Computed values

At the hybrid DFT (HSE06) level, ScGa2RhO6 [Cm] shows a lattice thermal conductivity in its best direction at 300 K by the Boltzmann equation in HSE06 of 50.01 W/(m K).
At the hybrid DFT (HSE06) level, sodium cuprate(III) [C2/m] (temperature: 300) shows a lattice thermal conductivity in its best direction at 300 K by the Boltzmann equation in HSE06 of 39.30 W/(m K), a mean lattice thermal conductivity with one isotope of each element at 300 K by the Boltzmann equation in HSE06 of 17.26 W/(m K), a share of the heat-carrying phonons' scattering that is by four-phonon collisions at 300 K by the Boltzmann equation in HSE06 of 16.7 %, a free path beyond which half of the heat is carried at 300 K by the Boltzmann equation in HSE06 of 20.5 nm, a lattice thermal conductivity along a at 300 K by the Boltzmann equation in HSE06 of 4.50 W/(m K) and a lattice thermal conductivity along b at 300 K by the Boltzmann equation in HSE06 of 39.30 W/(m K).